Simulation summary

r2SCAN+rVV10 run on organosilicate glass (SiCOH) with CH3/Si = 2/3 (Si₂₇C₁₈O₄₅H₅₄ model), one CH4 molecule, at the bottleneck of one simulation cell, centered 2.17 Å from the nearest atom of the unperturbed glass, shortest guest–host contact H···H 2.23 Å (remark: not checked against measurements; the glass is a bond-switching model) finished: activation energy for permeation, from the gas phase to the top of the easiest path through the glass = 0.12 eV, migration barrier from the lowest-energy site to the highest saddle point on the most favorable path through the glass = 0.40 eV, ΔE_ZPE for the barrier to permeation = 0.07 eV
r2SCAN on r2SCAN+rVV10 geometries run on borophosphosilicate glass with three B and two P to 14 Si (modelled as Si28B6P4O75), one Ar atom, at one cell's bottleneck, in a ring of 5 Si, 1 B, 1 P and 7 O atoms, centred 2.04 Å from the nearest atom of the undisturbed glass, closest contact Ar to O 2.60 Å (remark: not checked against measurements; the glass is a bond-switching model) finished: activation energy for permeation, from the gas phase to the top of the easiest path through the glass = 1.22 eV, migration barrier from the lowest-energy site to the highest saddle point on the most favorable path through the glass = 1.19 eV
PBE0-D3(BJ) on r2SCAN+rVV10 geometries run on a-ZrO₂, one H2 molecule (remark: not checked against measurements; a learned potential made the glass; for the intact gas, which may also react with the glass; in some cells the gas reacts beyond the saddle, or a lower path may be missing) finished: activation energy for permeation, from the gas phase to the top of the easiest path through the glass (median of 5 cells) = 1.98 eV, median diffusion barrier over 5 cells (highest point on the lowest-barrier path through the glass, relative to the lowest-energy site) = 1.80 eV
r2SCAN on r2SCAN+rVV10 geometries run on phosphosilicate glass with one P to eight Si (modelled as Si32P4O74), one NH3 molecule, at one cell's bottleneck, in a ring of 8 Si and 8 O atoms, centred 1.89 Å from the nearest atom of the undisturbed glass, closest contact H to O 1.95 Å (remark: not checked against measurements; the glass is a bond-switching model; a lower path may be missing) finished: activation energy for permeation, from the gas phase to the top of the easiest path through the glass = 0.78 eV, migration barrier from the lowest-energy site to the highest saddle point on the most favorable path through the glass = 1.29 eV
PBE0-D3(BJ) on r2SCAN+rVV10 geometries run on a-Si:H (10% H, H₁₂Si₁₀₈ cell), one H2 molecule, at the bottleneck of a single glass model, 15-ring of Si atoms, centered 1.4 Å from the nearest atom of the undeformed glass, closest gas–glass pair H–H at 1.62 Å (remark: not checked against measurements; a learned potential made the glass; for the intact gas, which may also react with the glass) finished: activation energy for permeation, from the gas phase to the top of the easiest path through the glass = 0.71 eV, migration barrier from the lowest-energy site to the highest saddle point on the most favorable path through the glass = 0.78 eV
r2SCAN on r2SCAN+rVV10 geometries run on amorphous silicon oxycarbide with 9% C and no H (modelled as Si42C10O64), one N2 molecule, at one cell's bottleneck, in a ring of 9 Si and 9 O atoms, centred 2.44 Å from the nearest atom of the undisturbed glass, closest contact N to O 2.56 Å (remark: not checked against measurements; the glass is a bond-switching model; for the intact gas, which may also react with the glass) finished: activation energy for permeation, from the gas phase to the top of the easiest path through the glass = 0.56 eV, migration barrier from the lowest-energy site to the highest saddle point on the most favorable path through the glass = 0.63 eV
r2SCAN+rVV10 run on amorphous hydrogenated silicon carbonitride (a-SiCN:H) containing 21 at.% hydrogen (Si₄₆N₃₂C₂₆H₂₈ model), one Xe atom, bottleneck of one cell, d(center–nearest atom) = 2.21 Å in the unperturbed host, guest–host d_min = 2.54 Å for Xe···H (remark: not checked against measurements; the glass is a bond-switching model; bonds of the glass change; the gas only turns or shifts at the saddle) finished: activation energy for permeation, from the gas phase to the top of the easiest path through the glass = 4.49 eV, ΔE_ZPE for the barrier to permeation = 0.01 eV
r2SCAN+rVV10 run on a-SiO₂, one Ne atom, diffusion bottleneck of a single cell, in an Si6O6 ring, centered 2.3 Å from the closest atom of the guest-free glass, closest contact d(Ne–O) = 2.51 Å (remark: not checked against measurements; a learned potential made the glass) finished: activation energy for permeation, from the gas phase to the top of the easiest path through the glass = 0.24 eV, migration barrier from the lowest-energy site to the highest saddle point on the most favorable path through the glass = 0.40 eV, ΔE_ZPE for the barrier to permeation = 0.03 eV
r2SCAN on r2SCAN+rVV10 geometries run on Si₄₀O₄₀N₁₈C₁₀H₁₄ model of amorphous SiOCN with 11 at.% hydrogen, one CO2 molecule, at one cell's bottleneck, in a ring of 8 Si, 1 C, 2 N and 5 O atoms, centred 2.17 Å from the nearest atom of the undisturbed glass, closest contact C to H 2.35 Å (remark: not checked against measurements; the glass is a bond-switching model; for the intact gas, which may also react with the glass) finished: activation energy for permeation, from the gas phase to the top of the easiest path through the glass = 0.29 eV, migration barrier from the lowest-energy site to the highest saddle point on the most favorable path through the glass = 0.45 eV
PBE0-D3(BJ) on r2SCAN+rVV10 geometries run on a-InGaZnO₄, one H2 molecule (remark: not checked against measurements; a learned potential made the glass; for the intact gas, which may also react with the glass; in some cells a lower path may be missing, or the gas reacts beyond the saddle) finished: activation energy for permeation, from the gas phase to the top of the easiest path through the glass (median of 5 cells) = 1.73 eV
PBE0-D3(BJ) on r2SCAN+rVV10 geometries run on amorphous HfSiO4, one Kr atom, at one cell's bottleneck, in a ring of 3 Hf, 4 Si and 7 O atoms, centred 1.94 Å from the nearest atom of the undisturbed glass, closest contact Kr to O 2.53 Å (remark: not checked against measurements; a learned potential made the glass; bonds of the glass change) finished: activation energy for permeation, from the gas phase to the top of the easiest path through the glass = 2.67 eV, migration barrier from the lowest-energy site to the highest saddle point on the most favorable path through the glass = 2.44 eV
r2SCAN+rVV10 run on organosilicate glass (SiCOH) with CH2 as a quarter of its bridges (modelled as Si32C16O48H32), one HCl molecule, at one cell's bottleneck, centred 1.45 Å from the nearest atom of the undisturbed glass, closest contact H to O 1.93 Å (remark: not checked against measurements; the glass is a bond-switching model; what the saddle joins is unconfirmed; a lower path may be missing; the top is approximate, as no saddle converged) finished: activation energy for permeation, from the gas phase to the top of the easiest path through the glass = 0.47 eV, migration barrier from the lowest-energy site to the highest saddle point on the most favorable path through the glass = 0.98 eV, ΔE_ZPE for the barrier to permeation = 0.06 eV
rev-vdW-DF2 on r2SCAN+rVV10 geometries run on amorphous SiN:H containing 20 at.% hydrogen (modeled as Si₄₄N₆₂H₂₆), one H2O molecule, diffusion bottleneck of a single cell, in an Si9N9 ring, centered 1.4 Å from the closest atom of the guest-free glass, closest contact d(H–N) = 1.49 Å (remark: not checked against measurements; the glass is a bond-switching model; for the intact gas, which may also react with the glass) finished: activation energy for permeation, from the gas phase to the top of the easiest path through the glass = 1.08 eV, migration barrier from the lowest-energy site to the highest saddle point on the most favorable path through the glass = 1.81 eV
rev-vdW-DF2 on r2SCAN+rVV10 geometries run on amorphous SiO₂ with one OH group per six Si atoms (Si₃₆O₇₅H₆ model), one N2 molecule, bottleneck of one cell, d(center–nearest atom) = 2.33 Å in the unperturbed host, guest–host d_min = 2.66 Å for N···O (remark: not checked against measurements; the glass is a bond-switching model) finished: activation energy for permeation, from the gas phase to the top of the easiest path through the glass = 0.45 eV, migration barrier from the lowest-energy site to the highest saddle point on the most favorable path through the glass = 0.74 eV
r2SCAN+rVV10 run on a-Ta₂O₅, one He atom, diffusion bottleneck of a single cell, in an Ta5O5 ring, centered 1.88 Å from the closest atom of the guest-free glass, closest contact d(He–O) = 2.15 Å (remark: not checked against measurements; a learned potential made the glass) finished: activation energy for permeation, from the gas phase to the top of the easiest path through the glass = 0.74 eV, migration barrier from the lowest-energy site to the highest saddle point on the most favorable path through the glass = 0.74 eV, ΔE_ZPE for the barrier to permeation = 0.06 eV
r2SCAN+rVV10 run on hydrogenated amorphous carbon (a-C:H) with 36% H (modelled as C96H54), one NH3 molecule, at one cell's bottleneck, in a ring of 17 C atoms, centred 1.54 Å from the nearest atom of the undisturbed glass, closest contact H to H 1.67 Å (remark: not checked against measurements; the glass is a bond-switching model; for the intact gas, which may also react with the glass) finished: activation energy for permeation, from the gas phase to the top of the easiest path through the glass = 1.79 eV, migration barrier from the lowest-energy site to the highest saddle point on the most favorable path through the glass = 2.19 eV, ΔE_ZPE for the barrier to permeation = 0.13 eV
rev-vdW-DF2 on r2SCAN+rVV10 geometries run on borosilicate glass with an atomic ratio B:Si = 4:15 (modeled as Si₃₀B₈O₇₂), one H2 molecule, diffusion bottleneck of a single cell, in an Si8O8 ring, centered 2.09 Å from the closest atom of the guest-free glass, closest contact d(H–O) = 2.41 Å (remark: not checked against measurements; the glass is a bond-switching model) finished: activation energy for permeation, from the gas phase to the top of the easiest path through the glass = 0.36 eV, migration barrier from the lowest-energy site to the highest saddle point on the most favorable path through the glass = 0.47 eV
r2SCAN+rVV10 run on Si₂₈B₂₄N₅₄C₈H₁₀ model of amorphous SiBCN with 8 at.% hydrogen, one CH4 molecule, at one cell's bottleneck, in a ring of 5 Si, 3 B, 2 C and 6 N atoms, centred 1.58 Å from the nearest atom of the undisturbed glass, closest contact H to B 1.81 Å (remark: not checked against measurements; the glass is a bond-switching model; for the intact gas, which may also react with the glass) finished: activation energy for permeation, from the gas phase to the top of the easiest path through the glass = 1.66 eV, migration barrier from the lowest-energy site to the highest saddle point on the most favorable path through the glass = 2.06 eV, ΔE_ZPE for the barrier to permeation = 0.13 eV
rev-vdW-DF2 on r2SCAN+rVV10 geometries run on a-TiSi₂O₆, one H2 molecule, one amorphous cell, at its Ti3Si3O6 ring bottleneck, nearest atom 2.16 Å from the center in the gas-free matrix, minimum penetrant–matrix distance H–O 2.19 Å (remark: not checked against measurements; a learned potential made the glass) finished: activation energy for permeation, from the gas phase to the top of the easiest path through the glass = 0.51 eV, migration barrier from the lowest-energy site to the highest saddle point on the most favorable path through the glass = 0.66 eV
PBE0-D3(BJ) on r2SCAN+rVV10 geometries run on a-Al₂SiO₅, one H2 molecule, one amorphous cell, at its Al3Si3O6 ring bottleneck, nearest atom 1.74 Å from the center in the gas-free matrix, minimum penetrant–matrix distance H–O 2.06 Å (remark: not checked against measurements; a learned potential made the glass) finished: activation energy for permeation, from the gas phase to the top of the easiest path through the glass = 0.81 eV, migration barrier from the lowest-energy site to the highest saddle point on the most favorable path through the glass = 0.90 eV
PBE0-D3(BJ) on r2SCAN+rVV10 geometries run on amorphous HfO2, one He atom, at one cell's bottleneck, in a ring of 3 Hf and 3 O atoms, centred 1.62 Å from the nearest atom of the undisturbed glass, closest contact He to O 1.94 Å (remark: not checked against measurements; a learned potential made the glass) finished: activation energy for permeation, from the gas phase to the top of the easiest path through the glass = 2.16 eV, migration barrier from the lowest-energy site to the highest saddle point on the most favorable path through the glass = 1.58 eV
r2SCAN on r2SCAN+rVV10 geometries run on methylated silica glass (SiCOH) with three Si atoms per methyl group (simulation cell Si₃₀C₁₀O₅₅H₃₀), one CO2 molecule, bottleneck aperture in one simulation box, ringed by 11 Si and 11 O atoms, centered 1.64 Å from the closest atom of the empty glass, 2.38 Å O-to-H closest contact (remark: not checked against measurements; the glass is a bond-switching model) finished: activation energy for permeation, from the gas phase to the top of the easiest path through the glass = 0.54 eV, migration barrier from the lowest-energy site to the highest saddle point on the most favorable path through the glass = 0.70 eV
r2SCAN on r2SCAN+rVV10 geometries run on a-Si₂N₂O, one Kr atom, bottleneck of one supercell, Si6N2O4 ring, centered 1.98 Å from the nearest atom of the pristine host, shortest guest–host distance 2.44 Å for Kr···N (remark: not checked against measurements; a learned potential made the glass) finished: activation energy for permeation, from the gas phase to the top of the easiest path through the glass = 5.39 eV, migration barrier from the lowest-energy site to the highest saddle point on the most favorable path through the glass = 5.37 eV
r2SCAN on r2SCAN+rVV10 geometries run on a-AlN, one He atom, diffusion bottleneck of a single cell, in an Al5N5 ring, centered 1.12 Å from the closest atom of the guest-free glass, closest contact d(He–N) = 2.02 Å (remark: not checked against measurements; a learned potential made the glass; bonds of the glass change) finished: activation energy for permeation, from the gas phase to the top of the easiest path through the glass = 2.69 eV, migration barrier from the lowest-energy site to the highest saddle point on the most favorable path through the glass = 2.24 eV